At the transition-state theory on HSE06-D3(BJ)//r2SCAN+rVV10 level, the reaction C4H9S* → C4H8 + SH* at a full inhibitor layer of butanethiol (bound by BuSH → C4H9S* + H*; 0.7 per nm²) on dried amorphous SiO2 surface exposing strained Si sites (free OH density 1.4 nm⁻²) (A = 1.45 nm² per cell) (remark: r2SCAN+rVV10 missed its lab check on layers' densities and losses; one patch of a glass that a learned potential made; the slab has a lower form) shows a log10 of the net rate per site in s⁻¹ at 150 °C, for this reaction in the absence of competing ones of -14.4, a log10 of the net rate per site in s⁻¹ at 250 °C, for this reaction in the absence of competing ones of -8.9, a log10 of the net rate per site in s⁻¹ at 350 °C, for this reaction in the absence of competing ones of -5.1 and a log10 of the net rate per site in s⁻¹ at 450 °C, for this reaction in the absence of competing ones of -2.4.